Calculations on Bi4Se3S2Te (space group No. 8) with PBE+D3(BJ) yield an average distance from Se to its 3 nearest neighbors of 2.863 Å and an average distance from S to its 3 nearest neighbors of 2.888 Å.
With r²SCAN+D3(BJ), we obtain for Sb3GaSe3STe2 (space group No. 8) an average distance from Se to its 3 nearest neighbors of 2.794 Å and an average distance from S to its 3 nearest neighbors of 2.646 Å.
Calculations on Ge4S2TeSe (space group No. 7) with rev-vdW-DF2 yield an average distance from Se to its 3 nearest neighbors of 2.586 Å and an average distance from Te to its 3 nearest neighbors of 2.756 Å.
Calculations on Sb4Se2STe3 (space group No. 12) with DFT (PBEsol) yield an average distance from Se to its 3 nearest neighbors of 2.804 Å and an average distance from S to its 3 nearest neighbors of 2.906 Å.
With rev-vdW-DF2, we obtain for Sn2Ge2Se3Te (space group Pm) an average distance from Se to its 3 nearest neighbors of 2.714 Å.
With r2SCAN meta-GGA, we obtain for BiSbSeTe2 (space group No. 8) an average distance from Se to its 3 nearest neighbors of 2.973 Å.
Calculations on As2SeS2 (space group No. 8) with PBE+D3(BJ) yield an average distance from Se to its 3 nearest neighbors of 2.634 Å and an average distance from S to its 3 nearest neighbors of 2.504 Å.
With PBE+D3(BJ), we obtain for WMo3SeS5Te2 (space group Pm) an average distance from Se to its 3 nearest neighbors of 2.544 Å and an average distance from S to its 3 nearest neighbors of 2.405 Å.
With PBE+D3(BJ), we obtain for Bi4Sb4S6TeSe5 (space group No. 6) an average distance from Se to its 3 nearest neighbors of 2.933 Å and an average distance from Te to its 3 nearest neighbors of 3.077 Å.
Calculations on Mo3ReS5Te2Se (space group No. 6) with rev-vdW-DF2 yield an average distance from Se to its 3 nearest neighbors of 2.531 Å and an average distance from Te to its 3 nearest neighbors of 2.740 Å.
With PBE+D3(BJ), we obtain for Sn4S2Te5Se (space group No. 6) an average distance from Se to its 3 nearest neighbors of 2.800 Å and an average distance from Te to its 3 nearest neighbors of 2.974 Å.
Calculations on WMoSeTe3 (space group No. 6) with rev-vdW-DF2 yield an average distance from Se to its 3 nearest neighbors of 2.559 Å.